| Compound | Space group | Functional | V/N [Å^3/atom] |
|---|---|---|---|
| Cu3SbTe4 | I-42m | PBEsol | 27.2 |